First-principles data

Formula; Case; Method; Remark; Result
α-cristobalite SiO2 (101) with silanol number αOH = 4.9 nm⁻² (single silanols); "O atom (in C4H10O2Sb; bonded to C and Sb) of the adsorbed product of the step O-H* + Sb(OEt)3 → O-Sb(OEt)2* + EtOH, surface coverage 0.61 nm⁻²"; r2SCAN ΔSCF on r2SCAN+rVV10 geometries; "not checked against measurements; the product may have lower forms"; initial-state part of the O 1s shift (relative to O bonded to C and Sb in gaseous Sb(OEt)3) 0.44 eV
clean m-HfO2(-111); "O atom (bonded to C, and to Hf of the surface; O-C 1.17 Å, O-surface Hf 2.45 Å; one of 2 alike) of intact adsorbed dicobalt hexacarbonyl tert-butylacetylene, surface coverage 0.76 nm⁻²"; r2SCAN ΔSCF on r2SCAN+rVV10 geometries; "not checked against measurements; at best metastable, as a reacted form is lower"; initial-state part of the O 1s shift (relative to O bonded to C in gaseous CCTBA) 0.15 eV
HfO2/SiO2 gate stack on Si0.75Ge0.25(001) biaxially strained to Si; "O atom (bonded to 2 Si at 1.67 Å with an angle of 158°; 1.3 Å from the defect's centre; 0.4 Å into the Si0.75Ge0.25 from the Si0.75Ge0.25/SiO2 interface at the channel's upper face) at a Si vacancy (charge -1; spin moment 1 μB; 1.7 Å into the Si0.75Ge0.25 from the Si0.75Ge0.25/SiO2 interface at the channel's upper face) in a stack"; PBEsol ΔSCF on HSE06 geometries; "atoms' shifts narrowly missed their lab check; one small model of the interface; the alloy is an ordered stand-in; atoms move off their sites; includes this model's interface dipole"; "O 1s initial-state shift relative to the mean line in the amorphous SiO2 atop the channel, without the defect -0.20 eV; final-state (core-hole screening) term of the O 1s binding-energy shift relative to the average line in the amorphous SiO2 on the channel's top face without the defect -1.17 eV"
amorphous Al2O3 on an amorphous InGa3Zn2O8 substrate; "O atom (bonded to 3 Al at 1.79 to 1.82 Å; 2.6 Å from the defect's centre; 5.3 Å into the amorphous Al2O3 from the other interface) at an O vacancy with added N (charge 0; spin moment 1 μB; 5.2 Å into the amorphous Al2O3 from the interface) in a stack"; PBEsol ΔSCF on HSE06 geometries; "atoms' shifts narrowly missed their lab check; one small model of the interface; includes a wider rearrangement of the stack"; "O 1s ΔBE, initial-state part (with defect minus without, same atom) 0.02 eV; final-state component of the O 1s CLS vs. the same atom in the defect-free cell -0.17 eV"
Ir(111)-(2×2)-O (θ = 1/4, fcc sites); "O atom (bonded to C; O-C 1.14 Å; one of 4 alike) of intact adsorbed dicobalt hexacarbonyl tert-butylacetylene, surface coverage 0.98 nm⁻²"; r2SCAN ΔSCF on r2SCAN+rVV10 geometries; "not checked against measurements; at best metastable, as a reacted form is lower"; initial-state part of the O 1s shift (relative to O bonded to C in gaseous CCTBA, after adding the adsorbate-free surface's work function) 0.97 eV
OH/H-terminated Ge(100)-(2×1) (one of each per dimer, all OH on the same side of the dimer row); "O atom (in O2; bonded to O, and to Ge of the surface; one of 2 alike) of reacted O2 (inserted into a surface Ge-Ge bond), surface coverage 0.78 nm⁻²"; r2SCAN ΔSCF on r2SCAN+rVV10 geometries; "not checked against measurements; other products may be lower"; initial-state component of the O 1s binding energy shift with respect to O coordinated by 2 H atoms in gaseous H2O 1.18 eV
pristine α-Al2O3(0001); "O atom (bonded to C, and to Al of the surface; O-C 1.17 Å, O-surface Al 2.05 Å; one of 2 alike) of intact adsorbed dicobalt hexacarbonyl tert-butylacetylene, surface coverage 0.73 nm⁻²"; r2SCAN ΔSCF on r2SCAN+rVV10 geometries; "its lab check passed, but had no case like this; a bond of the surface opens"; initial-state term of ΔEB(O 1s) relative to the substrate line 4.69 eV
Si(100)-(2×1), with one H on each dimer atom; "O atom (in C5H13O2Si; bonded to C and Si; one of 2 alike) of the adsorbed product of the step Si-H* + Si(nPr)(OMe)3 → Si-Si(nPr)(OMe)2* + MeOH, coverage 0.85 per nm²"; r2SCAN ΔSCF on r2SCAN+rVV10 geometries; "not checked against measurements; the product may have lower forms"; initial-state part of the O 1s shift (relative to O bonded to C and Si in gaseous Si(nPr)(OMe)3) 0.58 eV